Calculated properties

| Compound | Symmetry | Case | Method | Remark | Result |
|---|---|---|---|---|---|
| gas-phase addition pathway from MoO2Cl2 + HCHO to Mo(HCOO)(OH)Cl2 | - | - | r2SCAN-D4//ωB97X-D3(BJ) | not checked against measurements | TS enthalpy at 298 K vs. separated reactants (triplet path, step 1 of 2) 236.6 kJ mol⁻¹ |
| (21-30) 180° domain wall in wurtzite InN | - | an IDB* with a kink every 2½ cells, whose step moves those kinks, at +2% biaxial strain across the polar axis | GGA-PBEsol | not checked against measurements; one structure has almost no gap | domain wall energy 205.6 mJ/m²; domain-wall migration barrier per unit area 104.2 mJ/m² |
| electron-impact ion-pair formation from gas-phase Y(SiH3)Cl2 yielding YCl2⁺ and SiH3⁻ | - | - | CCSD(T)//ωB97X-D3(BJ) | not checked against measurements | 0 K thermochemical limit for the reaction 7.74 eV |
| tetragonal Ta3Be2 | P4/mbm | - | r2SCAN+SOC | not checked against measurements | SF, summed over both spins 31.6 Å⁻²; average Fermi velocity 4.15 ×10⁵ m/s; density of states at the Fermi level 0.735 states/(eV atom) |
| amorphous mixed oxide of indium, gallium and zinc in the atomic proportions 1:4:1 | - | H atom (neighbours Ga at 2.20 Å (which has 3 O); nearest O at 2.68 and 2.76 Å; H at 0.771 Å) at an O vacancy holding two H (charge +1; as H2; the missing O was bonded to 3 Ga; nearest metals Ga at 1.9 Å, Ga at 2.4 Å, Ga at 2.8 Å, Ga at 3.0 Å and Ga at 3.2 Å) | HSE06 on r2SCAN geometries | a learned potential made the glass; this form is never the stable one in HSE06 | s contribution to the local spin moment in the PAW sphere -0.012 electrons |
| β-silicon nitride | P6_3/m | interstitial gold, net spin 0 μB at charge +1 and 1 μB at charge 0 | DD-r2SCAN | such values missed their lab check | 0 K emission peak width (FWHM) for capture of a CBM electron by the +1 charge state 0.66 eV; free-to-bound emission linewidth at 0 K (hole capture in charge state 0) 0.61 eV |
| the gas-phase reaction Zr(MeCp)2Me(OMe) + HF → Zr(MeCp)2F(OMe) + CH4 | - | - | ωB97M(2)//PBE0-D3(BJ) | not checked against measurements | reaction enthalpy ΔHr at T = 298 K -208.3 kJ mol⁻¹ |
| amorphous In-Ga-Zn oxide (In:Ga:Zn = 1:1:2) | - | H atom (neighbours Zn at 1.83 Å (which has 3 O), In at 1.88 Å (5 O); nearest O at 2.58 and 2.62 Å) at an O vacancy holding one H (charge 0; as H on metal; the missing O was bonded to 2 In and 2 Zn; nearest metals In at 1.9 Å, Zn at 2.0 Å, Zn at 2.2 Å, In at 2.7 Å and Zn at 3.5 Å) | LAK on r2SCAN geometries | a learned potential made the glass; this form is never the stable one in HSE06 | s contribution to the local spin moment in the PAW sphere 0.016 electrons |
| Mo(CH2CHCH2)(CO)2(ads) → Mo(CH2CHCH2)(CO)(ads) + CO(ads) on Mo(110) | - | - | harmonic transition-state theory on rev-vdW-DF2 | this method missed its lab check on barriers | log10 of the rate constant of the forward reaction in s⁻¹ at 200 °C 10.0; log10 of the rate constant of the forward reaction in s⁻¹ at 300 °C 10.7; log10 of the rate constant of the forward reaction in s⁻¹ at 400 °C 11.1; log10 of the reverse reaction rate per site in s⁻¹ at unit coverages and 300 °C 10.4 |
| Si–Ge bond cleavage in SiH(GeH3)(SiH3)-GeH3 (a cluster model of SiGe) by F⁻ in aqueous solution | - | 3 further explicit waters, etchant at 1 mol/L, associative path | ωB97M-V/SMD//B3LYP-D4 | this method missed its lab check; ωB97M-V's barriers for Ge and SiGe are far above those from measured etch rates | gas-phase electronic term ΔE‡_gas of the Gibbs energy of activation at 25 °C -44.7 kJ mol⁻¹; solvation contribution to the Gibbs free energy of activation (implicit solvent, 25 °C) 89.2 kJ mol⁻¹; ΔZPE‡ at 25 °C -6.3 kJ mol⁻¹; thermal enthalpy term in the activation free energy at 25 °C -1.4 kJ mol⁻¹; entropic contribution (−TΔS‡) to the Gibbs free energy of activation at 25 °C 58.3 kJ mol⁻¹ |
| the reaction Ru(C6H6)(chd)(g) + 5/2 (CH3)3CNH2(g) → Ru(s) + 39/4 C2H4(g) + 5/2 HCN(g) | - | chd: 1,3-cyclohexadiene | CCSD(T) with measured sublimation enthalpies | - | reaction enthalpy at 298 K 9.19 eV |
| Cr on N's site in free-standing monolayer h-BN | - | - | r2SCAN+rVV10+SOC | the conduction band edge is a weakly bound state; such values missed their lab check | (2+/+) charge transition level below the CBM 6.55 eV; (+/0) charge transition level below the CBM 4.13 eV; (0/-) charge transition level below the CBM 1.26 eV |
| IrAl(001)/PbTiO3(001)/IrAl(001) capacitor (P4mm film, Ir-terminated electrodes) under short-circuit boundary conditions | - | 17 cation planes thick, ending in TiO2, CsCl-type IrAl strained to fit the film, abrupt single-domain model, planes counted from the interface that the polarization points away from | r2SCAN+rVV10 | not checked against measurements; the electrode is strained by up to 8.3% | polar cation–anion offset (out of plane, cation plane no. 13) 0.29 Å; polar cation–anion offset (out of plane, cation plane no. 14) 0.37 Å; polar cation–anion offset (out of plane, cation plane no. 15) 0.28 Å; polar cation–anion offset (out of plane, cation plane no. 16) 0.32 Å; polar cation–anion offset (out of plane, cation plane no. 17) 0.31 Å |
| clean m-ZrO2(-111) | - | C atom (bonded to 2 H and 2 C; one of 2 alike) of intact adsorbed Ru(EtCp)2, coverage 0.75 per nm² | PBEsol ΔSCF on r2SCAN+rVV10 geometries | its lab check passed, but had no case like this | EB(C 1s) (adsorbate-free surface E_vac = 0, calibrated to one experimental line) 290.46 eV |
| Ge(001)-(2×1)-H surface | - | reaction SiH2Cl2(g) + H* → SiHCl2* + H2(g) (exchange with a surface group; the two bonds swap partners) at a surface Ge atom, 2.56 nm² cell | r2SCAN+rVV10 | not checked against measurements; a lower path may exist | activation energy from the adsorbed state 2.12 eV; ΔETS with reactants at infinite separation as reference 1.85 eV; backward barrier from the adsorbed products 2.35 eV; effective energy barrier including the desorption step (largest climb from any state to any later state) 2.12 eV |
| the gas-phase dissociative ionization e⁻ + PH2(SMe) → PH2⁺ + SMe + 2 e⁻ | - | - | r2SCAN-D4//ωB97X-D3(BJ) | not checked against measurements | 0 K thermochemical limit for the reaction 12.74 eV |
| low-density amorphous structure of InGaZnO4 at 5.53 grams per cubic centimetre | - | O atom (bonded to 1 In and 2 Zn; 3.51 Å from the defect) at interstitial H (charge -1; as a hydroxyl; nearest metals Zn at 2.3 Å, In at 2.5 Å, In at 2.6 Å, In at 3.0 Å and Ga at 3.5 Å) | HSE06 on r2SCAN geometries | such values missed their lab check; a learned potential made the glass; metals trap two of the electrons, and in HSE06 such forms are almost never as stable as charge +1; includes a lasting rearrangement of the glass | ¹⁷O quadrupole coupling constant (C_Q) 4.00 MHz |
| O2_i molecule in a-In-Ga-Zn-O at an In:Ga:Zn atomic ratio of 5:1:3 | - | - | DD-PBE0 | a learned potential made the glass; not checked against measurements, and a related check on crystals missed | std. dev. of the (0/-1) CTL over sites bordering voids 0.33 eV; std. dev. of the (-1/-2) CTL over sites bordering voids 0.30 eV |
| baddeleyite-type hafnia | - | interstitial hydrogen, net spin 0 μB at charge +1 and 1 μB at charge 0, in a metastable form at charge 0 | HISS + one-dimensional multiphonon theory with HSE06 coupling | one charge is never the lowest (negative U); from an extrapolated curve; near or past the s-wave limit, so it only shows fast capture; such values missed their lab check badly, and real capture can be far faster | σn (direct multiphonon, 300 K, q = +1) 5.9e-14 cm² |
| Σ3 (55-1)/(117)[1-10] asymmetric tilt grain boundary in fluorite CoSi2 | - | - | GGA-PBEsol | not checked against measurements; may include another fault beside the boundary; a lower structure may exist; may depend on the cell's size | work of separation (W_sep) 3.42 J/m2 |
| Cl at an interstitial site in amorphous In-Ga-Zn oxide (In:Ga:Zn = 4:2:3 at. ratio) | - | at a site where it rests at charge -1 as a chloride ion, with Cl bonded to Zn at 2.61 Å, In at 2.61 Å, In at 2.87 Å, In at 2.90 Å, Fermi level at the conduction band minimum, against ½Cl2 | r²SCAN | a learned potential made the glass; not checked against measurements; one site in one model | E_form, charge state -1 -0.54 eV |
| 4H-SiC | P63mc | In on C's site, 4H polytype, hexagonal (h) C site, charge -1, no free-carrier scattering, averaged over directions | r2SCAN + T-matrix and Boltzmann transport | this method missed its lab check on dopants that give free carriers; the defect's scattering is probably a little low | phonon thermal conductivity at 300 K and a defect density of 1 × 10¹⁷ cm⁻³ 423 W/(m K); lattice thermal conductivity at 300 K for a defect concentration of 1 × 10¹⁸ cm⁻³ 392 W/(m K); 300 K lattice thermal conductivity at a defect density of 1E19 cm-3 298 W/(m K); lattice thermal conductivity (LTC) with 1 × 10^20 defects/cm^3 at T = 300 K 140 W/(m K) |
| gas-phase dissociation Mo(acac)⁻ → Mo + acac⁻ | - | acac: acetylacetonato | ωB97M-V//ωB97X-D3(BJ) | not checked against measurements; a ground state's spin is unsure; spin-contaminated | E_diss at 0 K 1.12 eV |
| gaseous V(SH)4 | - | name: tetrakis(sulfanyl)vanadium | ωB97X-D3(BJ) | - | Hirshfeld charge q(V) 0.22 e; stockholder (Hirshfeld) charge on each SH fragment -0.05 e; Hirshfeld Nα − Nβ for the V atom 1.04; Hirshfeld spin population on each sulfanyl ligand -0.01 |